Calculated properties

CCSD(T)//ωB97X-D3(BJ) run on SiH2(NH2) + H channel of gas-phase SiH3(NH2) dissociation (remark: not checked against measurements) finished: bond dissociation energy (BDE) at 0 K = 3.86 eV
r2SCAN-D4//ωB97X-D3(BJ) run on gas-phase dissociation SnMe3(OMe) → SnMe3 + OCH3 (remark: not checked against measurements) finished: bond dissociation energy (BDE) at 0 K = 3.26 eV
r2SCAN-D4//ωB97X-D3(BJ) run on gas-phase dissociation InH2(NEtMe) → InH2 + NEtMe (remark: not checked against measurements) finished: bond dissociation energy (BDE) at 0 K = 2.44 eV
PBE0-D3(BJ)//ωB97X-D3(BJ) run on CrO(NH2)2 + O channel of gas-phase CrO2(NH2)2 dissociation (remark: not checked against measurements; the double hybrid and the other functionals disagree; a structure keeps a stray imaginary mode) finished: bond dissociation energy (BDE) at 0 K = 4.39 eV
r2SCAN-D4//ωB97X-D3(BJ) run on the gas-phase dissociation Ni(CO)(PMe3) → Ni(PMe3) + CO (remark: not checked against measurements; a ground state's spin is unsure) finished: bond dissociation energy (BDE) at 0 K = 2.59 eV
B2GP-PLYP-D3(BJ)//ωB97X-D3(BJ) run on gas-phase dissociation Hguan → (CH3)2CHNHC(N(CH3)2)NC(CH3)2 + H, parent molecule: N,N'-diisopropyl-N'',N''-dimethylguanidine (remark: not checked against measurements) finished: bond dissociation energy (BDE) at 0 K = 3.74 eV
r2SCAN-D4//ωB97X-D3(BJ) run on the gas-phase dissociation NiH(acac) → Ni(acac) + H, acac: acetylacetonato (remark: not checked against measurements) finished: bond dissociation energy (BDE) at 0 K = 2.53 eV
r2SCAN-D4//ωB97X-D3(BJ) run on SbBr2 + Cl channel of gas-phase SbClBr2 dissociation (remark: not checked against measurements) finished: bond dissociation energy (BDE) at 0 K = 3.31 eV
PBE0-D3(BJ)//ωB97X-D3(BJ) run on the gas-phase dissociation SnF(dmamp) → Sn(dmamp) + F, dmamp: 1-dimethylamino-2-methyl-2-propoxo (remark: not checked against measurements) finished: bond dissociation energy (BDE) at 0 K = 5.32 eV
B2GP-PLYP-D3(BJ)//ωB97X-D3(BJ) run on the gas-phase dissociation GeH2(NHMe2) → GeH2 + HNMe2 (remark: not checked against measurements) finished: bond dissociation energy (BDE) at 0 K = 1.25 eV
B2GP-PLYP-D3(BJ)//ωB97X-D3(BJ) run on the gas-phase dissociation tBuI → CH3CICH3 + CH3, parent molecule: tert-butyl iodide (remark: not checked against measurements) finished: bond dissociation energy (BDE) at 0 K = 3.61 eV
PBE0-D3(BJ)//ωB97X-D3(BJ) run on the gas-phase dissociation [LiI]2 → LiI + LiI (remark: not checked against measurements) finished: bond dissociation energy (BDE) at 0 K = 1.96 eV
B2GP-PLYP-D3(BJ)//ωB97X-D3(BJ) run on removal of GeH3 from gaseous Ge(GeH3)Cl3 to leave GeCl3 (remark: not checked against measurements) finished: bond dissociation energy (BDE) at 0 K = 2.96 eV
ωB97M-V//ωB97X-D3(BJ) run on removal of CO from gaseous TiF4(CO) to leave TiF4 (remark: not checked against measurements) finished: bond dissociation energy (BDE) at 0 K = 0.12 eV
PBE0-D3(BJ)//ωB97X-D3(BJ) run on gas-phase dissociation Ni(MeCp)F → Ni(MeCp) + F (remark: not checked against measurements) finished: bond dissociation energy (BDE) at 0 K = 5.23 eV
r2SCAN-D4//ωB97X-D3(BJ) run on the gas-phase dissociation GaF2I → GaFI + F (remark: not checked against measurements) finished: bond dissociation energy (BDE) at 0 K = 5.01 eV
B2GP-PLYP-D3(BJ)//ωB97X-D3(BJ) run on gas-phase dissociation ZnEt(OH) → ZnEt + OH (remark: not checked against measurements) finished: bond dissociation energy (BDE) at 0 K = 4.30 eV
CCSD(T)//ωB97X-D3(BJ) run on BrO + H channel of gas-phase HOBr dissociation (remark: not checked against measurements) finished: bond dissociation energy (BDE) at 0 K = 4.13 eV
B2GP-PLYP-D3(BJ)//ωB97X-D3(BJ) run on gas-phase dissociation InMe3(CO) → InMe3 + CO (remark: not checked against measurements) finished: bond dissociation energy (BDE) at 0 K = 0.19 eV
CCSD(T)//ωB97X-D3(BJ) run on VOCl + O channel of gas-phase VO2Cl dissociation (remark: not checked against measurements; some of this molecule's thresholds have a large triples correction) finished: bond dissociation energy (BDE) at 0 K = 5.81 eV
B2GP-PLYP-D3(BJ)//ωB97X-D3(BJ) run on gas-phase dissociation Ge(CH2tBu)Cl3 → Ge(CH2tBu)Cl2 + Cl (remark: not checked against measurements) finished: bond dissociation energy (BDE) at 0 K = 3.95 eV
B2GP-PLYP-D3(BJ)//ωB97X-D3(BJ) run on gas-phase dissociation Ir(acac)(CO)2 → Ir(CO)2 + acac, acac: acetylacetonato (remark: not checked against measurements) finished: bond dissociation energy (BDE) at 0 K = 4.78 eV
ωB97M-V//ωB97X-D3(BJ) run on gas-phase dissociation ZnMe2 → ZnMe + CH3 (remark: not checked against measurements) finished: bond dissociation energy (BDE) at 0 K = 3.18 eV
CCSD(T)//ωB97X-D3(BJ) run on CrOF + F channel of gas-phase CrOF2 dissociation (remark: not checked against measurements; some of this molecule's thresholds have a large triples correction) finished: bond dissociation energy (BDE) at 0 K = 5.06 eV
PBE0-D3(BJ)//ωB97X-D3(BJ) run on the gas-phase dissociation SnF2(OH)2 → SnF2(OH) + OH (remark: not checked against measurements) finished: bond dissociation energy (BDE) at 0 K = 3.52 eV
r2SCAN-D4//ωB97X-D3(BJ) run on gas-phase dissociation AlMe3(thf) → AlMe3 + THF, thf: tetrahydrofuran (remark: not checked against measurements) finished: bond dissociation energy (BDE) at 0 K = 0.97 eV
ωB97M-V//ωB97X-D3(BJ) run on the gas-phase dissociation SbH2(NCO) → SbH2 + NCO (remark: not checked against measurements) finished: bond dissociation energy (BDE) at 0 K = 3.13 eV
PBE0-D3(BJ)//ωB97X-D3(BJ) run on gas-phase dissociation Ti(OMe)3 → Ti(OMe)2 + OCH3 (remark: not checked against measurements) finished: bond dissociation energy (BDE) at 0 K = 4.44 eV
ωB97M-V//ωB97X-D3(BJ) run on the gas-phase dissociation HfMeF → HfMe + F (remark: not checked against measurements; the spin-orbit correction may lower a closed shell slightly too much) finished: bond dissociation energy (BDE) at 0 K = 6.81 eV
B2GP-PLYP-D3(BJ)//ωB97X-D3(BJ) run on gas-phase dissociation Rh(hfac)(CO) → Rh(CO) + hfac, hfac: hexafluoroacetylacetonato (remark: not checked against measurements) finished: bond dissociation energy (BDE) at 0 K = 3.78 eV
r2SCAN-D4//ωB97X-D3(BJ) run on the gas-phase dissociation CoF2Cl → CoFCl + F (remark: not checked against measurements) finished: bond dissociation energy (BDE) at 0 K = 3.71 eV
r2SCAN-D4//ωB97X-D3(BJ) run on the gas-phase dissociation GeH2(CO) → GeH2 + CO (remark: not checked against measurements) finished: bond dissociation energy (BDE) at 0 K = 1.05 eV